First-principles data

crystal & system & functional & remark & result \\
\hline
InGaZnO4 (amorphous, quench rate = 270 K/ps) & Zn atom (bonded to 4 O at 1.93 to 2.00 Å), non-defective cell, melt-quench realization 7 & HSE06 on r2SCAN geometries & such values missed their lab check; a learned potential made the glass & C_Q(⁶⁷Zn) 12.3 MHz \\
low quartz (SiO2) & substitutional Ag on the Si site (Ag_Si), charge 0, spin 1/2, about C2 symmetry, nucleus: Si with 4 O at 1.60 to 1.62 Å, 3.6 Å from the atom with the most spin, mean of 2 alike & r2SCAN on HSE06 geometries & HSE06, which gave the structure, may spread the hole too far; the isotropic part lacks core polarization & ²⁹Si isotropic hyperfine coupling constant -6.91 MHz; A_dip(²⁹Si) (A∥ = A_iso + 2A_dip) -0.56 MHz \\